Q: What does optB88-vdW give for a (11-20) slab of lanthanum yttrium oxide (LaYO3) (P3m1) (5.7 Å thick film)?
A: The conduction band minimum below the vacuum level is 1.66 eV.

Q: What does HSE06 give for a cubic rubidium borohydride(001) slab (F-43m) (7.0 Å thick film)?
A: The conduction band minimum below the vacuum level is 0.83 eV.